First-principles data

1. CdN$_2$Si (Pna2$_1$, No. 33), temperature: 900: Boltzmann equation in r²SCAN mean κ$_{lat}$ at T = 900 K obtained by solving the phonon Boltzmann equation with r2SCAN force constants 7.06 W/m-K, κ$_{lat}$ along the lowest-conductivity axis (T = 900 K, BTE, r²SCAN) 6.43 W/m-K, ratio of κ$_L$ in the most conductive direction to that in the least conductive at 900 K (Boltzmann transport, r²SCAN) 1.17, average phonon broadening relative to mode frequency at 900 K from the BTE with the r2SCAN functional 2.85 %, proportion of κ$_L$ due to wave-like phonon tunnelling at 900 K (Boltzmann equation, r2SCAN) 7.97 %
2. AsBePSn (Cc, No. 9), temperature: 900: Boltzmann equation in r²SCAN mean κ$_{lat}$ at T = 900 K obtained by solving the phonon Boltzmann equation with r2SCAN force constants 7.46 W/m-K, κ$_{lat}$ along the lowest-conductivity axis (T = 900 K, BTE, r²SCAN) 7.05 W/m-K, ratio of κ$_L$ in the most conductive direction to that in the least conductive at 900 K (Boltzmann transport, r²SCAN) 1.11, average phonon broadening relative to mode frequency at 900 K from the BTE with the r2SCAN functional 1.99 %, proportion of κ$_L$ due to wave-like phonon tunnelling at 900 K (Boltzmann equation, r2SCAN) 1.13 %